| Crystal | Symmetry | Case | Theory | Remark | Result |
|---|---|---|---|---|---|
| orthorhombic Al<sub>4</sub>CO<sub>4</sub> | #36 | Ti atom occupying an Al lattice site (site 2 of 3), 1 of 24 replaced | r²SCAN | - | net spin moment of the cell 1 μB; largest spin moment on one atom 0.738 μB |
| tetragonal ordered Mg<sub>0.4</sub>Cd<sub>0.4</sub>Zn<sub>0.2</sub>Te | #119 | neutral vacant Zn site, 50 atoms per supercell | mBEEF | doubtful | net spin moment of the cell 1.917 μB |
| monoclinic SrS<sub>2</sub> | #15 | Cl atom occupying a S lattice site, 1 of 16 replaced | rev-vdW-DF2 | doubtful | net spin moment of the cell 0.333 μB; largest spin moment on one atom 0.086 μB |
| orthorhombic Co<sub>3</sub>B<sub>2</sub>O<sub>6</sub> | #58 | Ga atom occupying a Co lattice site (site 2 of 2), 1 of 12 replaced | r²SCAN+rVV10 | not the ground state | net spin moment of the cell 32 μB; largest spin moment on one atom 2.636 μB |